Calculated properties

## intermetallic La5Pd5Ag2 (space group No. 12)
DFT (r2SCAN) results
spectral position of the reflectivity minimum: 480 nm
minimum reflectance of the dip: 41 %

## intermetallic ZrAg9 (space group No. 12)
DFT (r2SCAN) results
spectral position of the reflectivity minimum: 690 nm
minimum reflectance of the dip: 63 %

## Y4COS2 (space group P2/m)
DFT (r2SCAN) results
spectral position of the reflectivity minimum: 580 nm
minimum reflectance of the dip: 15 %

## intermetallic Ru4RhGa5 (space group No. 123)
DFT (r2SCAN) results
spectral position of the reflectivity minimum: 620 nm
minimum reflectance of the dip: 32 %

## intermetallic RuSn4 (space group No. 139)
DFT (r2SCAN) results
spectral position of the reflectivity minimum: 680 nm
minimum reflectance of the dip: 45 %

## AcAg2Zn3 (space group P6/mmm)
DFT (r2SCAN) results
spectral position of the reflectivity minimum: 560 nm
minimum reflectance of the dip: 58 %

## Ag5ZnIn (space group P4/mmm)
DFT (r2SCAN) results
spectral position of the reflectivity minimum: 410 nm
minimum reflectance of the dip: 57 %

## Ta2WMo3 (space group Cmmm)
DFT (r2SCAN) results
spectral position of the reflectivity minimum: 520 nm
minimum reflectance of the dip: 51 %